Relaxed structures from a DFT study of a Si vacancy near the interface of SiO2 on Si0.5Ge0.5(001) strained to Si

They can include metastable forms and reference structures, such as a clean host or a free molecule. Learned potentials proposed many of the starting structures, and made any amorphous part.

A periodic cell (Ge44H6O69Si88, charge +1, net moment 1 μB), relaxed in r2SCAN:
207
Lattice="10.8886 0 0 0 10.8886 0 0.5626 0.159 30.5215" pbc="T T T"
O 2.854 8.171 0.122
O 8.374 2.676 0.245
Si 4.397 4.144 0.615
Si 1.683 7.095 0.558
Si 3.93 9.332 0.592
Si 1.304 1.245 0.683
Si 7.283 1.547 0.747
Si 7.49 7.348 0.723
Si 9.128 9.104 0.705
Si 9.444 3.792 0.817
Si 2.797 5.401 1.846
Ge 0.125 8.237 1.938
Ge 5.615 8.231 1.91
Ge 5.714 2.796 2.038
Si 8.299 5.501 1.974
Si 2.804 10.884 1.979
Si 8.286 10.82 2.096
Ge 0.109 2.645 2.156
Ge 4.213 1.386 3.33
Ge 4.203 6.769 3.271
Si 1.532 4.091 3.365
Si 7.014 4.16 3.445
Ge 9.707 6.794 3.394
Si 1.482 9.553 3.394
Si 6.876 9.551 3.445
Ge 9.625 1.268 3.525
Si 2.869 8.172 4.72
Si 2.882 2.764 4.763
Si 8.315 2.76 4.835
Ge 0.165 5.399 4.82
Ge 5.551 5.439 4.811
Si 8.3 8.19 4.766
Ge 5.528 10.893 4.837
Ge 0.14 10.803 4.911
Ge 1.546 1.378 6.187
Ge 6.954 1.382 6.213
Si 4.189 4.082 6.201
Si 9.664 4.067 6.218
Ge 1.559 6.809 6.18
Ge 6.974 6.824 6.19
Si 4.156 9.509 6.178
Si 9.601 9.478 6.244
Ge 0.156 2.739 7.632
Ge 5.574 2.761 7.629
Si 2.857 5.413 7.617
Si 8.302 5.405 7.59
Ge 0.141 8.155 7.62
Ge 5.57 8.211 7.604
Si 2.843 10.851 7.595
Si 8.274 10.856 7.625
Ge 9.631 1.346 9.014
Ge 4.17 1.353 8.99
Si 1.539 4.067 9.026
Si 6.979 4.088 9.007
Ge 9.646 6.75 9.011
Ge 4.197 6.802 9.008
Si 1.514 9.523 8.996
Si 6.93 9.539 9.035
Si 2.872 2.73 10.437
Si 8.303 2.751 10.425
Ge 5.585 5.402 10.419
Ge 11.031 5.36 10.448
Si 8.285 8.149 10.372
Si 2.853 8.2 10.411
Ge 11.028 10.843 10.421
Ge 5.527 10.887 10.444
Si 9.62 9.473 11.742
Ge 1.542 1.335 11.835
Ge 6.912 1.414 11.825
Si 4.219 4.063 11.829
Ge 1.556 6.769 11.803
Ge 6.978 6.774 11.818
Si 4.138 9.555 11.844
Si 9.649 4.036 11.867
Si 8.229 10.786 13.091
Si 2.929 5.421 13.233
Ge 10.95 8.094 13.156
Ge 5.594 8.227 13.174
Ge 11.032 2.673 13.275
Ge 5.582 2.808 13.342
Si 8.322 5.404 13.261
Si 2.799 10.841 13.329
Ge 9.559 1.175 14.516
Si 1.538 4.113 14.584
Ge 4.288 6.848 14.628
Si 1.365 9.415 14.594
Si 7.083 9.402 14.571
Ge 4.21 1.339 14.715
Ge 9.456 6.943 14.68
Si 7.006 4.168 14.761
Si 10.573 10.401 15.922
Si 8.327 2.603 15.959
Si 2.777 8.144 15.954
Si 3.029 2.974 16.109
Ge 11.015 5.441 16.052
Ge 5.688 10.765 16.098
Ge 5.938 5.862 16.189
O 0.552 0.407 16.983
Si 10.059 3.561 17.177
Si 4.256 4.627 17.321
Si 4.01 9.557 17.316
Si 7.278 1.102 17.439
O 2.229 2.33 17.404
Si 1.789 6.559 17.374
Si 8.966 9.333 17.506
Si 0.697 1.85 17.698
Ge 7.207 7.47 17.831
O 3.006 5.563 17.852
H 3.144 10.593 17.944
O 8.279 10.78 17.954
H 9.619 3.932 18.536
O 4.965 3.905 18.587
O 6.799 2.002 18.716
O 1.118 7.191 18.712
O 9.919 8.846 18.754
Si 5.382 8.585 18.914
O 0.429 1.537 19.24
O 7.47 4.534 19.349
Si 6.293 3.405 19.364
O 9.663 6.289 19.519
Si 10.649 7.587 19.492
Si 8.043 6.043 19.664
O 5.875 9.921 19.748
O 4.783 7.534 20.03
Si 10.913 1.284 20.761
O 5.819 3.133 20.868
O 9.301 1.157 21.001
O 11.075 8.093 20.965
O 0.675 10.754 21.229
O 4.627 0.82 21.344
O 7.785 6.322 21.253
Si 5.603 10.432 21.267
O 0.577 2.563 21.544
O 3.223 2.988 21.526
Si 4.57 7.664 21.642
Si 4.694 2.384 21.756
Si 10.924 9.417 21.886
O 7.015 10.878 21.89
O 3.052 7.227 21.979
Si 8.581 0.218 22.121
O 1.563 4.945 22.055
O 4.894 9.202 22.058
O 9.333 9.67 22.112
Si 1.8 3.332 22.239
O 5.554 6.694 22.468
Si 7.048 6.129 22.685
Si 2.362 6.078 22.884
O 7.026 4.57 23.141
O 5.21 2.589 23.28
O 0.769 9.175 23.296
O 8.777 0.918 23.558
O 3.539 5.268 23.651
O 1.738 2.804 23.758
O 7.739 6.991 23.872
O 1.432 6.744 24.015
Si 6.243 3.525 24.107
H 2.228 3.257 24.451
Si 0.694 8.095 24.49
O 10.061 7.725 24.804
O 7.247 2.563 24.927
Si 8.127 1.208 24.996
O 5.414 4.394 25.198
Si 3.99 5.144 25.185
Si 8.606 7.223 25.215
O 7.213 10.817 25.437
O 1.372 8.7 25.809
O 2.827 4.228 25.861
O 4.088 6.599 25.858
O 9.356 1.447 26.021
O 8.712 5.81 26.02
O 7.98 8.371 26.185
O 5.46 8.86 26.226
Si 6.913 9.566 26.424
H 2.878 10.65 26.404
O 0.792 2.707 26.674
Si 4.574 7.696 26.939
Si 2.184 9.484 26.958
Si 10.186 2.249 27.139
Si 2.072 3.574 27.129
O 9.381 3.618 27.496
Si 8.984 5.193 27.488
O 3.277 8.43 27.576
O 3.146 2.614 27.861
O 5.296 4.19 27.931
O 6.955 10.18 27.933
O 1.664 4.788 28.105
O 5.444 6.877 28.051
O 1.145 9.991 28.099
O 5.432 1.483 28.237
O 10.204 6.045 28.172
O 10.372 1.209 28.38
O 7.628 5.359 28.353
Si 4.601 2.84 28.516
Si 6.044 5.476 28.602
Si 6.184 0.248 28.977
Si 0.597 5.551 29.036
Si 11.026 10.783 29.074
O 9.907 9.748 29.656
O 1.403 6.754 29.762
H 7.754 7.277 29.815
O 5.1 10.24 29.794
O 7.26 0.917 29.976
O 4.448 3.126 30.11
O 10.922 4.496 30.116
H 2.431 2.274 30.176
O 5.772 5.397 30.212
O 0.901 0.335 30.432

A periodic cell (Ge44H6O69Si88, charge +2), relaxed in r2SCAN:
207
Lattice="10.8886 0 0 0 10.8886 0 0.5626 0.159 30.5215" pbc="T T T"
O 2.853 8.145 0.148
O 8.368 2.654 0.262
Si 4.393 4.134 0.62
Si 1.682 7.066 0.574
Si 3.927 9.308 0.614
Si 1.307 1.208 0.692
Si 7.488 7.328 0.746
Si 9.122 9.094 0.725
Si 7.274 1.526 0.754
Si 9.449 3.767 0.82
Si 2.797 5.381 1.875
Ge 5.612 8.208 1.939
Ge 5.705 2.779 2.049
Si 8.304 5.477 1.991
Ge 0.121 8.216 1.956
Si 2.798 10.857 2.008
Si 8.274 10.804 2.124
Ge 0.102 2.609 2.168
Ge 4.197 6.75 3.305
Ge 4.206 1.368 3.351
Si 1.523 4.062 3.384
Ge 9.702 6.775 3.42
Si 1.475 9.527 3.424
Si 7.01 4.138 3.461
Si 6.867 9.534 3.477
Ge 9.616 1.252 3.555
Si 2.875 2.744 4.793
Ge 0.159 5.373 4.846
Ge 5.55 5.418 4.839
Si 2.862 8.15 4.758
Si 8.296 8.172 4.8
Si 8.303 2.742 4.868
Ge 0.132 10.784 4.942
Ge 5.513 10.877 4.869
Ge 1.547 1.354 6.225
Ge 6.939 1.364 6.248
Si 4.185 4.06 6.233
Ge 1.551 6.782 6.217
Ge 6.964 6.808 6.225
Si 4.145 9.493 6.221
Si 9.652 4.051 6.252
Si 9.591 9.464 6.282
Si 8.296 5.395 7.63
Ge 5.56 8.194 7.647
Ge 0.142 2.713 7.664
Ge 5.565 2.747 7.676
Si 2.856 5.389 7.659
Ge 0.142 8.144 7.653
Si 2.836 10.832 7.653
Si 8.246 10.833 7.668
Ge 9.616 1.314 9.044
Ge 9.635 6.754 9.046
Ge 4.186 1.325 9.051
Si 1.534 4.032 9.057
Si 6.966 4.087 9.052
Ge 4.19 6.787 9.056
Si 1.5 9.504 9.057
Si 6.912 9.517 9.097
Si 8.301 2.737 10.447
Si 8.28 8.139 10.441
Si 2.857 2.689 10.483
Ge 5.59 5.416 10.479
Ge 11.041 5.37 10.466
Si 2.85 8.186 10.468
Ge 5.512 10.842 10.547
Ge 10.973 10.802 10.474
Si 4.202 4.055 11.837
Ge 1.521 1.258 11.86
Ge 6.941 1.415 11.883
Si 9.633 4.052 11.854
Ge 1.538 6.768 11.851
Ge 6.992 6.785 11.909
Si 9.608 9.425 11.863
Si 4.104 9.51 11.962
Ge 11.104 2.741 13.235
Si 8.23 10.766 13.225
Ge 5.544 2.788 13.34
Si 2.928 5.416 13.253
Si 8.339 5.38 13.32
Ge 10.913 8.011 13.29
Ge 5.602 8.222 13.297
Si 2.66 10.741 13.436
Ge 9.439 1.491 14.4
Ge 4.054 1.373 14.611
Si 1.561 4.119 14.616
Si 6.965 4.146 14.74
Ge 4.283 6.792 14.675
Ge 9.535 6.761 14.836
Si 1.27 9.266 14.839
Si 6.858 9.64 14.751
Si 8.255 2.657 16.046
Ge 5.358 0.088 16.15
Si 2.899 2.822 16.076
Ge 11.08 5.341 16.139
Si 2.797 7.998 16.069
Ge 5.847 5.72 16.196
Si 8.206 9.171 16.639
O 10.718 0.37 16.73
Si 10.538 9.613 16.655
O 1.981 1.926 17.119
Si 10.024 3.546 17.264
Si 4.265 4.355 17.32
Si 7.14 1.081 17.403
Si 3.869 9.567 17.39
Si 1.901 6.345 17.499
Si 0.436 1.643 17.573
O 7.958 10.558 17.605
Ge 7.005 7.364 17.8
O 3.082 5.307 17.931
H 2.856 10.447 18.039
O 10.807 8.829 18.087
O 5.105 3.663 18.517
H 9.691 3.923 18.65
O 7.026 1.937 18.794
O 1.296 6.822 18.922
Si 5.306 8.62 18.938
O 11.229 1.169 19.098
O 7.553 4.569 19.287
O 9.608 6.619 19.305
Si 10.859 7.677 19.266
Si 6.453 3.359 19.366
Si 8.064 6.117 19.605
O 5.891 9.941 19.726
O 4.734 7.596 20.08
Si 10.979 1.338 20.68
O 11.081 8.373 20.689
O 5.97 3.16 20.874
O 9.388 1.31 21.047
O 0.757 2.733 21.096
O 7.861 6.313 21.21
Si 5.661 10.502 21.241
O 4.669 0.884 21.289
O 3.357 3.122 21.43
O 0.758 10.915 21.364
Si 4.782 2.444 21.72
Si 4.625 7.745 21.703
O 7.076 0.119 21.799
Si 10.956 9.52 21.82
O 1.657 5.065 21.922
Si 1.874 3.445 22.018
O 9.367 9.771 22.038
Si 8.632 0.324 22.107
O 3.114 7.354 22.107
O 5.004 9.279 22.084
O 5.64 6.746 22.454
Si 7.125 6.149 22.663
Si 2.403 6.128 22.886
O 7.063 4.601 23.149
O 0.762 9.081 23.19
O 5.248 2.621 23.258
O 1.638 2.84 23.493
O 8.782 0.937 23.583
O 3.554 5.271 23.635
O 7.858 7.006 23.826
O 1.41 6.706 24.015
Si 6.268 3.553 24.109
H 2.089 3.213 24.258
Si 0.721 8.098 24.462
O 7.253 2.58 24.938
O 10.108 7.784 24.898
Si 8.107 1.208 25.016
O 5.418 4.405 25.195
Si 3.974 5.118 25.179
Si 8.643 7.242 25.223
O 7.175 10.82 25.431
O 1.484 8.784 25.692
O 2.809 4.168 25.807
O 4.043 6.564 25.879
O 8.734 5.825 26.025
O 9.321 1.42 26.062
O 7.951 8.372 26.164
O 5.431 8.835 26.219
Si 6.878 9.559 26.413
H 2.913 10.698 26.512
O 0.778 2.672 26.644
Si 4.545 7.674 26.942
Si 2.194 9.5 26.95
Si 2.055 3.551 27.095
Si 10.177 2.237 27.151
O 9.39 3.619 27.498
Si 8.98 5.193 27.493
O 3.251 8.416 27.58
O 3.123 2.612 27.866
O 5.278 4.175 27.936
O 6.92 10.167 27.928
O 1.077 9.94 28.049
O 1.63 4.776 28.055
O 5.42 6.864 28.057
O 10.185 6.041 28.214
O 5.406 1.469 28.262
O 7.611 5.351 28.339
O 10.38 1.21 28.404
Si 4.577 2.83 28.523
Si 6.029 5.464 28.6
Si 6.166 0.231 28.987
Si 0.594 5.522 29.035
Si 11.022 10.76 29.065
O 9.896 9.75 29.683
O 1.419 6.705 29.779
H 7.75 7.251 29.841
O 5.095 10.221 29.822
O 7.253 0.893 29.986
O 4.429 3.123 30.119
O 10.937 4.455 30.119
H 2.443 2.267 30.218
O 5.769 5.383 30.216
O 0.954 0.285 30.402

A periodic cell (Ge44H6O69Si88, charge +2), relaxed in r2SCAN:
207
Lattice="10.8886 0 0 0 10.8886 0 0.5626 0.159 30.5215" pbc="T T T"
O 2.863 8.169 0.157
O 8.379 2.679 0.265
Si 4.392 4.155 0.591
Si 1.696 7.086 0.585
Si 3.944 9.323 0.633
Si 1.322 1.226 0.685
Si 7.283 1.546 0.747
Si 9.136 9.109 0.732
Si 9.454 3.787 0.847
Si 7.5 7.346 0.755
Si 2.81 5.398 1.876
Ge 5.711 2.809 2.034
Si 8.314 5.502 2.012
Ge 0.133 8.237 1.967
Ge 5.627 8.225 1.956
Si 2.817 10.886 2.012
Si 8.283 10.826 2.12
Ge 0.116 2.62 2.176
Ge 4.207 6.768 3.312
Ge 4.221 1.403 3.36
Si 1.536 4.083 3.391
Ge 9.715 6.803 3.437
Si 1.49 9.558 3.426
Si 7.012 4.161 3.467
Si 6.886 9.557 3.488
Ge 9.622 1.272 3.559
Si 2.892 2.774 4.809
Si 2.879 8.182 4.761
Si 8.313 8.206 4.82
Si 8.32 2.773 4.87
Ge 0.179 5.403 4.858
Ge 5.562 5.444 4.851
Ge 0.149 10.813 4.946
Ge 5.54 10.911 4.877
Ge 1.545 1.395 6.236
Ge 1.569 6.824 6.226
Ge 6.975 6.837 6.239
Si 4.162 9.527 6.223
Ge 6.966 1.402 6.26
Si 4.196 4.1 6.254
Si 9.667 4.084 6.263
Si 9.618 9.501 6.298
Si 8.31 5.426 7.643
Si 2.85 10.866 7.647
Ge 0.162 2.762 7.688
Ge 5.596 2.784 7.683
Si 2.87 5.437 7.673
Ge 0.165 8.181 7.673
Ge 5.574 8.23 7.658
Si 8.295 10.887 7.679
Ge 4.174 1.385 9.034
Ge 9.636 1.386 9.095
Si 1.543 4.101 9.085
Si 6.989 4.119 9.079
Ge 4.194 6.835 9.085
Ge 9.652 6.789 9.057
Si 1.527 9.55 9.072
Si 6.945 9.568 9.076
Si 8.302 8.193 10.424
Si 2.89 2.768 10.488
Si 8.316 2.797 10.522
Ge 5.597 5.436 10.488
Ge 11.035 5.409 10.495
Si 2.859 8.232 10.509
Ge 5.545 10.915 10.483
Ge 11.049 10.879 10.494
Si 9.623 9.52 11.815
Ge 1.568 1.386 11.901
Ge 6.896 1.445 11.889
Si 4.226 4.098 11.902
Ge 1.531 6.798 11.902
Ge 6.996 6.827 11.875
Si 4.171 9.608 11.91
Si 9.671 4.118 11.955
Ge 5.634 8.273 13.25
Si 8.222 10.824 13.16
Ge 11.082 2.758 13.333
Si 2.916 5.435 13.31
Ge 10.915 8.135 13.26
Ge 5.573 2.826 13.421
Si 8.332 5.495 13.352
Si 2.861 10.914 13.394
Ge 9.552 1.289 14.517
Si 1.441 9.445 14.6
Si 1.589 4.123 14.735
Ge 4.283 6.88 14.659
Si 7.103 9.455 14.658
Si 7.01 4.202 14.791
Ge 4.228 1.396 14.876
Ge 9.443 7.007 14.867
Si 10.897 10.767 15.854
Si 8.38 2.716 16.011
Si 2.825 8.207 15.998
Ge 11.063 5.515 16.136
Ge 5.864 5.804 16.179
Ge 5.774 10.801 16.188
O 1.064 1.024 16.44
Si 3.073 3.026 16.351
Si 10.069 3.699 17.317
Si 1.809 6.672 17.435
Si 4.066 9.607 17.365
Si 7.317 1.243 17.469
Si 4.244 4.725 17.482
Si 0.789 2.047 17.659
O 2.306 2.598 17.824
Ge 7.108 7.252 17.776
O 3.017 5.701 17.976
Si 9.919 10.453 17.995
H 3.201 10.624 18.035
O 8.451 0.211 18.112
O 6.699 2.113 18.692
H 9.66 3.987 18.703
O 1.102 7.367 18.728
O 10.965 0.885 18.838
O 5 4.144 18.792
Si 5.436 8.564 18.904
O 10.021 9.13 18.903
Si 6.318 3.488 19.457
O 7.582 4.514 19.48
O 9.616 6.506 19.513
Si 10.66 7.743 19.546
Si 8.032 6.079 19.725
O 5.983 9.871 19.749
O 4.832 7.516 20.019
Si 10.92 1.159 20.552
O 0.815 2.549 20.7
O 5.9 3.098 20.947
O 9.37 1.182 21.005
O 11.094 8.131 21.049
O 0.753 10.757 21.194
O 4.689 0.771 21.331
O 7.809 6.343 21.323
Si 5.675 10.387 21.262
O 3.296 2.947 21.473
Si 4.59 7.63 21.628
Si 4.748 2.328 21.774
Si 1.766 3.309 21.823
O 1.59 4.931 21.752
O 3.052 7.224 21.918
O 7.086 10.859 21.871
Si 11.002 9.458 21.969
O 4.962 9.158 22.051
Si 8.621 0.279 22.171
O 9.434 9.771 22.22
O 5.52 6.615 22.459
Si 2.307 6.031 22.724
Si 7.024 6.094 22.73
O 1.247 2.679 23.216
O 7.015 4.53 23.171
O 5.202 2.523 23.312
O 0.873 9.213 23.357
O 8.73 1.061 23.562
O 3.414 5.197 23.556
O 1.284 6.662 23.797
O 7.649 6.967 23.937
H 1.579 2.996 24.062
Si 6.197 3.508 24.141
Si 0.672 8.014 24.44
O 10.002 7.753 24.67
Si 8.085 1.235 25.034
O 7.177 2.574 25.022
O 5.309 4.405 25.149
Si 3.874 5.134 25.1
Si 8.597 7.225 25.222
O 7.217 10.796 25.409
O 4.004 6.61 25.743
O 2.717 4.233 25.788
O 1.347 8.44 25.826
O 8.786 5.824 26.03
O 9.32 1.446 26.051
O 8.005 8.376 26.205
O 5.472 8.818 26.162
H 2.723 10.532 26.23
Si 6.905 9.55 26.412
O 0.775 2.676 26.619
Si 4.553 7.661 26.852
Si 2.123 9.375 26.901
Si 2.045 3.566 27.087
Si 10.183 2.24 27.154
O 9.408 3.624 27.519
Si 9.006 5.201 27.508
O 3.291 8.421 27.534
O 3.142 2.623 27.808
O 5.33 4.138 27.898
O 5.416 6.815 27.943
O 6.92 10.172 27.916
O 1.091 9.916 28.033
O 1.628 4.754 28.092
O 10.205 6.052 28.225
O 5.391 1.448 28.254
O 7.627 5.368 28.33
O 10.404 1.195 28.383
Si 4.586 2.825 28.498
Si 6.036 5.451 28.556
Si 6.177 0.234 28.989
Si 0.609 5.537 29.06
Si 11.049 10.75 29.057
O 9.919 9.756 29.685
O 1.445 6.726 29.776
O 5.127 10.22 29.837
H 7.753 7.263 29.852
O 7.27 0.923 29.963
O 4.425 3.144 30.087
H 2.44 2.301 30.214
O 10.942 4.491 30.153
O 5.743 5.408 30.165
O 1 0.29 30.374

A periodic cell (Ge44H6O69Si88, charge +2), relaxed in r2SCAN:
207
Lattice="10.8886 0 0 0 10.8886 0 0.5626 0.159 30.5215" pbc="T T T"
O 2.853 8.164 0.128
O 8.376 2.667 0.248
Si 1.683 7.083 0.544
Si 4.395 4.134 0.599
Si 3.932 9.324 0.584
Si 1.302 1.226 0.667
Si 7.285 1.535 0.733
Si 7.487 7.331 0.711
Si 9.124 9.091 0.689
Si 9.451 3.783 0.805
Si 2.801 5.394 1.847
Ge 0.121 8.226 1.932
Ge 5.617 8.218 1.906
Ge 5.71 2.782 2.028
Si 8.301 5.49 1.97
Si 2.805 10.876 1.976
Ge 0.119 2.635 2.147
Si 8.291 10.808 2.094
Ge 4.215 1.376 3.324
Ge 4.206 6.761 3.264
Si 1.535 4.081 3.358
Si 7.012 4.145 3.429
Ge 9.708 6.783 3.388
Si 1.482 9.541 3.38
Si 6.879 9.54 3.436
Ge 9.633 1.261 3.512
Si 2.871 8.163 4.723
Si 2.883 2.753 4.766
Si 8.316 2.751 4.835
Ge 0.169 5.389 4.819
Ge 5.556 5.431 4.809
Si 8.302 8.179 4.768
Ge 5.533 10.884 4.835
Ge 0.143 10.792 4.908
Ge 1.547 1.364 6.184
Ge 6.957 1.371 6.208
Si 4.194 4.074 6.194
Si 9.668 4.058 6.212
Ge 1.561 6.798 6.177
Ge 6.976 6.811 6.187
Si 4.16 9.502 6.173
Si 9.605 9.469 6.238
Ge 0.157 2.728 7.636
Ge 5.577 2.752 7.634
Si 2.863 5.404 7.625
Si 8.308 5.395 7.595
Ge 0.145 8.146 7.625
Ge 5.571 8.2 7.607
Si 2.85 10.841 7.603
Si 8.279 10.848 7.631
Ge 4.174 1.347 8.993
Ge 9.633 1.338 9.017
Si 1.544 4.055 9.025
Si 6.983 4.078 9.007
Ge 9.651 6.74 9.012
Ge 4.202 6.795 9.011
Si 1.519 9.512 8.997
Si 6.933 9.53 9.032
Si 2.875 2.722 10.446
Si 8.306 2.742 10.439
Ge 5.59 5.393 10.431
Si 8.287 8.139 10.374
Si 2.857 8.191 10.425
Ge 11.036 10.836 10.431
Ge 5.534 10.879 10.45
Ge 11.037 5.351 10.453
Si 9.623 9.463 11.739
Ge 1.547 1.329 11.843
Ge 6.912 1.406 11.835
Si 4.223 4.055 11.838
Ge 1.563 6.755 11.809
Ge 6.983 6.768 11.822
Si 9.653 4.031 11.874
Si 4.146 9.549 11.852
Si 8.234 10.773 13.097
Ge 10.952 8.082 13.158
Ge 5.598 8.216 13.187
Ge 11.038 2.669 13.29
Si 2.932 5.41 13.252
Si 8.325 5.399 13.271
Si 2.81 10.838 13.341
Ge 5.582 2.799 13.361
Ge 9.558 1.171 14.512
Si 1.54 4.108 14.611
Ge 4.293 6.84 14.639
Si 1.375 9.402 14.581
Si 7.099 9.384 14.586
Ge 4.214 1.331 14.742
Ge 9.456 6.943 14.693
Si 7.01 4.165 14.769
Si 10.584 10.394 15.919
Si 8.339 2.599 15.973
Si 2.782 8.143 15.968
Si 3.038 2.974 16.144
Ge 11.018 5.442 16.079
Ge 5.704 10.754 16.115
Ge 5.952 5.867 16.211
O 0.62 0.438 16.891
Si 10.07 3.555 17.198
Si 4.269 4.631 17.346
Si 4.019 9.554 17.327
Si 1.796 6.563 17.397
Si 7.289 1.1 17.454
O 2.244 2.351 17.452
Si 8.986 9.338 17.53
Si 0.712 1.839 17.697
O 3.018 5.569 17.865
Ge 7.223 7.474 17.853
H 3.152 10.596 17.945
O 8.299 10.787 17.963
O 4.981 3.913 18.609
H 9.629 3.917 18.559
O 6.809 2.007 18.719
O 1.133 7.197 18.734
O 9.941 8.853 18.772
Si 5.39 8.587 18.93
O 0.384 1.423 19.199
Si 6.311 3.408 19.382
O 7.489 4.535 19.352
O 9.678 6.296 19.533
Si 10.666 7.594 19.52
Si 8.061 6.04 19.683
O 5.88 9.928 19.751
O 4.792 7.534 20.038
Si 10.917 1.273 20.751
O 5.846 3.129 20.884
O 9.311 1.163 21.017
O 11.089 8.104 20.988
O 4.635 0.823 21.347
O 7.793 6.317 21.266
Si 5.612 10.437 21.275
O 0.69 10.767 21.269
O 0.609 2.595 21.434
O 3.247 3.006 21.52
Si 4.578 7.667 21.652
Si 4.707 2.386 21.765
Si 10.936 9.426 21.917
O 7.026 10.882 21.89
O 1.575 4.964 22.016
O 3.058 7.243 21.986
Si 8.589 0.223 22.135
O 4.911 9.203 22.064
O 9.344 9.677 22.132
Si 1.804 3.35 22.192
O 5.556 6.686 22.47
Si 7.049 6.122 22.697
Si 2.365 6.082 22.873
O 7.03 4.565 23.154
O 5.215 2.583 23.291
O 0.777 9.176 23.327
O 8.775 0.929 23.57
O 3.536 5.263 23.64
O 1.687 2.814 23.705
O 7.733 6.99 23.88
O 1.43 6.732 24.009
Si 6.244 3.521 24.12
H 2.182 3.244 24.41
Si 0.695 8.078 24.503
O 10.062 7.705 24.807
Si 8.118 1.203 25.007
O 7.242 2.562 24.951
O 5.407 4.394 25.202
Si 3.978 5.134 25.175
Si 8.605 7.214 25.22
O 7.204 10.807 25.433
O 2.815 4.208 25.84
O 1.366 8.661 25.836
O 4.066 6.585 25.863
O 9.342 1.426 26.043
O 8.704 5.798 26.024
O 7.986 8.364 26.192
O 5.461 8.839 26.213
Si 6.91 9.552 26.414
H 2.866 10.634 26.388
O 0.788 2.687 26.663
Si 4.572 7.683 26.932
Si 2.187 9.468 26.96
Si 10.185 2.237 27.142
Si 2.068 3.558 27.109
O 9.388 3.609 27.505
Si 8.982 5.181 27.488
O 3.29 8.43 27.586
O 3.142 2.603 27.85
O 5.295 4.178 27.931
O 6.947 10.164 27.928
O 5.447 6.866 28.045
O 1.661 4.771 28.091
O 1.159 9.983 28.113
O 5.43 1.476 28.241
O 10.2 6.038 28.176
O 10.381 1.205 28.393
O 7.63 5.343 28.362
Si 4.594 2.831 28.506
Si 6.045 5.466 28.593
Si 6.183 0.237 28.966
Si 0.6 5.539 29.02
Si 11.027 10.771 29.072
O 9.902 9.733 29.646
O 1.412 6.738 29.752
H 7.754 7.254 29.806
O 5.101 10.235 29.795
O 7.265 0.9 29.97
H 2.422 2.238 30.143
O 4.431 3.119 30.104
O 10.933 4.489 30.115
O 5.769 5.39 30.207
O 0.884 0.308 30.451
